{"formula": "S7SeV2Zr2", "sg": "Cm, monoclinic", "case": "on the lattice of Zr2Sn2S7Se", "xc": "HSE06 hybrid DFT", "calculated band gap [eV]": 0.90}
{"formula": "CrInO2", "sg": "C2/m, monoclinic", "xc": "WC", "net moment [μB/atom]": 0.00}
{"formula": "O5Sr2Y2", "sg": "P4/mmm, tetragonal", "case": "on the lattice of Sr2Sc2O5", "xc": "HSE06 hybrid DFT", "calculated smallest direct gap [eV]": 4.276, "median energy of the optical transitions [eV]": 10.33}
{"formula": "Hg2Mg2S7Zn3", "sg": "Cm, monoclinic", "xc": "evGW@r²SCAN", "calculated smallest direct gap [eV]": 2.910}
{"formula": "bismuth tetroxide", "sg": "C2/c, monoclinic", "measured": "optical gap = 2.0 eV (monoclinic, powder, UV-Vis diffuse reflectance)", "xc": "GW (G₀W₀@r²SCAN)", "calculated smallest direct gap [eV]": 2.370}
{"formula": "TiPdGe", "sg": "Pnma", "xc": "DFT-LDA", "calculated band gap [eV]": 0.00}
{"formula": "RuCu3Al8", "sg": "C222", "xc": "MACE-MPA-0 (machine-learned potential)", "volume [Å³/atom]": 15.1}
{"formula": "PdCo6", "sg": "C2/m", "xc": "DFT (PBEsol)", "density of states within about 0.2 eV of the Fermi level [states/eV per atom]": 1.059, "spin polarisation near the Fermi level [%]": -72.64, "largest spin moment on one atom [μB]": 1.796}